DFT results

GaCl3 (C2/m) / MS2 / lattice parameter a: 12.561 Å / b lattice parameter: 7.073 Å / lattice constant c: 7.320 Å / ∠(a, c): 126.99 deg
dithallium sulfide (R3, #146) / vdW-DF2 (remark: it relaxed far from the starting structure) / lattice parameter a: 13.249 Å / lattice constant c: 19.221 Å; vs measured: a = 12.2, c = 18.17 Å (distorted anti-CdI2 type)